Computed values

When NaMgAs (space group Pnma, No. 62) is calculated with HSE06+D3, the E_f is -0.8 eV/atom.
When CaSnSiS4 (space group Pnma, No. 62) is calculated with r2SCAN+rVV10, the calculated E_P at the smallest direct gap is 0.85 eV.
When Na2CdSnS4 (space group I-42m, No. 121) is calculated with r2SCAN+rVV10, the constant-volume dP/dT at room temperature calculated with the r2SCAN functional is 2.99 MPa/K and the adiabatic temperature rise per unit pressure at room temperature from dispersion-corrected r2SCAN is 15.4 K/GPa.
We ran a switching path (energies and Berry phases in r2SCAN) on CsAs2F7 (space group C2, No. 5) and found that its intrinsic coercive field is 29.1 MV/cm.
We ran DFT (r2SCAN) on Rh3Sn (space group I4/mmm, No. 139) and found that its V/N is 15 Å³ per atom.
We ran HSE06+D3 on AuGaS3 (space group Pmma, No. 51) and found that its E_f is -0.3 eV/atom.
We ran DFT (r2SCAN) on NiSi5P3 (space group F222) and found that its E_f is -0.1 eV/atom.
When CaPt (space group P6_3/mmc, No. 194) is calculated with linear response in PBEsol, the EPC constant λ is 0.17.